Computed values

When the reaction O-[C3H9Si]* + Ru(EtCp)2 → O-Ru(EtCp)* + [C3H9Si]EtCp (Ru(EtCp)2 = bis(ethylcyclopentadienyl)ruthenium) at a full inhibitor layer of hexamethyldisilazane (bound by SiMe3(NHSiMe3) + H* → SiC3H9* + SiC3H11N; 2.8 per nm²), less one molecule per cell, on amorphous SiO₂ with 4.1 OH/nm² (1.45 nm² cell) is calculated with rev-vdW-DF2//r²SCAN+rVV10 (remark: not checked against measurements; a higher saddle may lie on the way; from a constrained structure, not a true saddle; one patch of a glass that a learned potential made; the slab has a lower form), the transition-state level, with the zero of energy at the separated reactants is 3.14 eV and the transition-state energy relative to the adsorbed state is 3.80 eV.

When the reaction N-H* + HfI4 → N-HfI3* + HI at a full inhibitor layer of butanal (bound by butanal → C4H8O*; 0.9 per nm²) on amorphous Si₃N₄ film surface with NH₂ and NH site densities of 4.3 and 4.3 nm⁻², respectively (1.16 nm² cell) is calculated with r²SCAN+rVV10 (remark: not checked against measurements; its edge-sharing tetrahedra may be unusually reactive; one patch of a glass that a learned potential made; the slab has a lower form), the transition-state level, with the zero of energy at the separated reactants is -1.23 eV, the transition-state energy relative to the adsorbed state is 0.53 eV and the transition-state energy difference between the inhibited and uninhibited surfaces (inhibited − uninhibited, each at its best site) is 0.12 eV.

We ran ωB97M-V//r²SCAN+rVV10 on the reaction O-H* + HfCp2Me2 → O-Hf(C5H5)Me2* + CpH (HfCp2Me2 = bis(cyclopentadienyl)dimethylhafnium) at a full inhibitor layer of butanethiol (bound by BuSH + OH* → C4H9S* + H2O; 3.3 per nm²), less one molecule per cell, on amorphous HfO₂ with 6.7 OH/nm² (1.19 nm² cell) (remark: not checked against measurements; one patch of a glass that a learned potential made) and found that its transition-state level, with the zero of energy at the separated reactants is 0.32 eV, its transition-state energy relative to the adsorbed state is 1.26 eV, its transition-state energy difference between the inhibited and uninhibited surfaces (inhibited − uninhibited, each at its best site) is 0.27 eV, its reaction energy with the products still adsorbed, referenced to the separated reactants is -0.87 eV and its reaction energy to the fully separated products, referenced to the separated reactants is -0.45 eV.

When the reaction Mo(NtBu)2(NMe2)2 → Mo(NtBu)2(NMe2)* + NMe2* (Mo(NtBu)2(NMe2)2 = bis(tert-butylimido)bis(dimethylamido)molybdenum) at a full inhibitor layer of trimethoxy(propyl)silane (bound by Si(nPr)(OMe)3 → SiC5H13O2* + CH2O* + ½ H2; 2.0 per nm²) on bare molybdenum(110) (1.54 nm² cell) is calculated with rev-vdW-DF2//r²SCAN+rVV10 (remark: not checked against measurements; the inhibitors move aside, over an unknown barrier), the transition-state level, with the zero of energy at the separated reactants is 2.08 eV, the transition-state energy relative to the adsorbed state is 2.85 eV and the transition-state energy difference between the inhibited and uninhibited surfaces (inhibited − uninhibited, each at its best site) is 6.10 eV.

When the reaction [C2F3O2]* + MoCl5 → Cl* + [C2F3O2]MoCl4* at a full inhibitor layer of CF3COOH (bound by CF3COOH → C2O2F3* + ½ H2; 5.6 per nm²), less one molecule per cell, on bare TiN(100) (1.78 nm² cell) is calculated with r²SCAN+rVV10 (remark: not checked against measurements; from a constrained structure, not a true saddle), the transition-state level, with the zero of energy at the separated reactants is 1.25 eV and the transition-state energy relative to the adsorbed state is 1.76 eV.

When the reaction Ru(EtCp)2 → C14H17Ru* + H* (by C-H scission; Ru(EtCp)2 = bis(ethylcyclopentadienyl)ruthenium) at a full inhibitor layer of hexamethyldisilazane (bound by SiMe3(NHSiMe3) → Si2C6H18N* + ½ H2; 1.9 per nm²) on bare ruthenium(0001) (1.57 nm² cell) is calculated with optB88-vdW//r²SCAN+rVV10 (remark: not checked against measurements), the transition-state level, with the zero of energy at the separated reactants is 0.43 eV, the transition-state energy relative to the adsorbed state is 1.34 eV, the transition-state energy difference between the inhibited and uninhibited surfaces (inhibited − uninhibited, each at its best site) is 2.10 eV and the reaction energy with the products still adsorbed, referenced to the separated reactants is 0.04 eV.

We ran optB88-vdW//r²SCAN+rVV10 on the reaction C6H6N* + H2O → aniline + OH* at a full inhibitor layer of aniline (bound by aniline → C6H6N* + ½ H2; 2.0 per nm²) on bare tungsten(110) (1.48 nm² cell) (remark: r2SCAN+rVV10 missed its lab check on layers' densities and losses; a higher saddle may lie on the way; the saddle covers only part of the step; the top comes before the co-reactant splits) and found that its transition-state level, with the zero of energy at the separated reactants is -0.17 eV.

We ran optB88-vdW//r²SCAN+rVV10 on the reaction [C5H7O2]* + Mo(PhEt)2 → [C5H7O2]Mo(PhEt)* + PhEt (Mo(PhEt)2 = bis(ethylbenzene)molybdenum) at a full inhibitor layer of acetylacetone (enol) (bound by Hacac + OH* → C5H7O2* + H2O; 3.6 per nm²) on amorphous Al₂O₃ with 7.2 OH/nm² (1.11 nm² cell) (remark: not checked against measurements; from a constrained structure, not a true saddle; one patch of a glass that a learned potential made; the slab has a lower form; the top may be a constrained point on the way into the layer; the true top may be higher) and found that its transition-state level, with the zero of energy at the separated reactants is 1.27 eV.